DFT results

1. Sn2PtS2Se4 (P3m1), As_S defect (next to 3 Pt), substituted fraction x = 1/8: rVV10 ΔE_sub 0.43 eV
2. NiZrP2 (P4/nmm), B_P defect (8-fold site), substituted fraction x = 1/16: GGA-PBEsol ΔE_sub 1.65 eV
3. SrLaAg2Ge2(11-20) surface (P-3m1), thickness t = 4.5 Å: r2SCAN+SOC (remark: doubtful) mean density of states in a window of roughly ±0.2 eV centred on EF 0.764 states/eV per atom
4. Mo3Co3Al2 (R32): HSE06 hybrid DFT mean density of states in a window of roughly ±0.2 eV centred on EF 0.643 states/eV per atom
5. CrIr5(110) surface (Amm2), thickness t = 6.9 Å: GGA-PBEsol mean density of states in a window of roughly ±0.2 eV centred on EF 1.130 states/eV per atom, spin polarization near the Fermi level -0.25 %, largest local spin magnetic moment μ_spin 1.796 μB
6. CaRuIrSi2 (I-4m2), Va_Ca^0 defect, 25-atom supercell, referenced to the pure elements: r2SCAN-L (remark: doubtful: it includes the strain energy of another functional's geometry) E_form 3.46 eV
7. Na3Tl2Br5 (C2/m), (100) surface, 12.6 Å film: HSE03+SOC computed bandgap energy 3.69 eV
8. Ti2Pt3Zn (C2/m): GGA-PBEsol minimum optical phonon frequency ω_min at the Γ point (imaginary modes negative) 61.21 cm^-1